Simulation summary

Within PBEsol, Na2LiSbO4 (P-6m2, hexagonal) (+1% biaxial strain in the (0001) plane) is found to have a minimum optical phonon frequency ω_min at the Γ point (imaginary modes negative) of 98.98 cm⁻¹.
Mn3CoCu2Al6 (P4/mmm) (at 20 GPa) was studied in PBEsol, where its V/N equals 11.2 Å^3/atom.
Within PBE, NaAsSSe (R3m) is found to have a modulus of rigidity (Hill average) of 26.15 GPa, an isotropic Young's modulus in the Voigt–Reuss–Hill (VRH) scheme of 65.70 GPa, a C11 of 92.58 GPa, a C12 of 28.01 GPa and a C13 of 24.53 GPa.
Within WC, a nanosheet of Zr2WTiSe8 (remark: doubtful) is found to have a DOS near EF (about ±0.2 eV) of 0.478 states/eV per atom.
ordered PdGe0.5Si0.5 (P2_1, monoclinic) was studied in PBE+rVV10L, where its DOS near EF (about ±0.2 eV) equals 0.295 states/eV per atom.
Within LDA, a nanosheet of ordered Cd0.75Zn0.25F2 is found to have an E_vac − E_VBM of 8.76 eV.
Within r2SCAN, Cd3Zn2S3Se2 (Cm) (+0.75% uniaxial strain along [001]) is found to have a calculated band gap of 1.49 eV.
Ge2CO2 (I-4m2, tetragonal) (+1% biaxial strain in the (001) plane) was studied in PBE+D3(BJ), where its strain energy per atom equals 1.916 meV atom⁻¹ and its ⟨σ∥⟩ (tension positive) equals 2.611 GPa.